We ran HSE06 on an In vacancy near the interface of HfO2 on In-terminated InAs(001) (1.0 Å into the InAs from interface 2, the lower cation-terminated (001) face of InAs against HfO2, at a site bonded to 2 As + 2 O) (remark: one site in one model; the defect moves or rebonds away from this site; this method missed its lab check) and found that its A_iso(115In) of the atom with the highest spin population, q = +2 is 3531.1 MHz. We ran HSE06 on interstitial H near the interface of pseudomorphic In0.5Ga0.5As on InP(001) (7.0 Å into the InP from interface 1, bonded to 1 P at charge +1, bonded to 1 In at charge -1) (remark: one site in one model; this method missed its lab check) and found that its A_iso(115In) of the atom with the highest spin population, q = 0 is 3614.8 MHz.